monoclinic K3Tl2AgI6 [C2/m, #12] | r2SCAN+rVV10 | mean Bader charge (K) 0.82 e | mean Bader charge (Tl) 0.58 e | mean Bader charge (Ag) 0.45 e | mean Bader charge (I) -0.68 e